DFT results

r2SCAN+rVV10 gives one Ti atom on free-standing graphene with a divacancy whose 4 rim atoms are replaced by N (where it lands) (remark: the spin state depends on the k-mesh) a Hirshfeld moment of Ti of 1.09 μB and a net spin moment of 1.03 μB.